- Ni at the Σ3(111)[1-10] coherent twin boundary in fcc Rh, sitting substitutionally on Rh positions, solute excess counted as 5.33 solute atoms per nm²: LDA + Landauer transport (remark: the same calculation in r2SCAN missed its lab check on pure metals' clean boundaries; what a magnetic solute adds depends strongly on the functional; the functionals differ on the solute's moment; may not be converged; its magnetic state is unsure) RA_doped − RA_clean 0.11 fΩ m², resistance–area product (RA) 0.188 fΩ m², electron reflection coefficient R (mean) 29.3 %, specific Landauer conductance (per unit area) 1.561 ×10¹⁵ S/m²
- P at the Σ3 (112)[1-10] CTB in BCC W, sitting substitutionally on W positions, solute excess counted as 1.36 solute atoms per nm²: r²SCAN + Landauer transport (remark: this method missed its lab check on pure metals' clean boundaries; the functionals differ widely on the added resistance; may not be converged) RA_doped − RA_clean 0.214 fΩ m², resistance–area product (RA) 1.21 fΩ m², electron reflection coefficient R (mean) 50.4 %, specific Landauer conductance (per unit area) 0.4163 ×10¹⁵ S/m²
- F at the Σ3(111)[1-10] coherent twin boundary in fcc Ir, sitting substitutionally on Ir positions, solute excess counted as 3.12 solute atoms per nm²: PBEsol+SOC + Landauer transport (remark: the same calculation in r2SCAN missed its lab check on pure metals' clean boundaries; may not be converged) RA_doped − RA_clean 0.285 fΩ m², resistance–area product (RA) 0.423 fΩ m², electron reflection coefficient R (mean) 43.4 %, specific Landauer conductance (per unit area) 1.025 ×10¹⁵ S/m²
- Ta substituting for Ni at the Σ9 (221)[1-10] symmetric tilt grain boundary in CsCl-type NiAl, 4.06 solute atoms per nm²: r²SCAN + Landauer transport (remark: this method missed its lab check on pure metals' clean boundaries; a lower structure may exist; may not be converged) RA_doped − RA_clean 0.080 fΩ m², resistance–area product (RA) 1.20 fΩ m², electron reflection coefficient R (mean) 55.9 %, specific Landauer conductance (per unit area) 0.4675 ×10¹⁵ S/m²
- nickel at the symmetric [001] tilt boundary Σ13 (510) of bcc molybdenum, interstitial solute, 3.95×10¹⁴ atoms/cm²: r²SCAN + Landauer transport (remark: this method missed its lab check on pure metals' clean boundaries; may not be converged) RA_doped − RA_clean 0.028 fΩ m², resistance–area product (RA) 0.616 fΩ m², electron reflection coefficient R (mean) 43.2 %, specific Landauer conductance (per unit area) 0.7018 ×10¹⁵ S/m²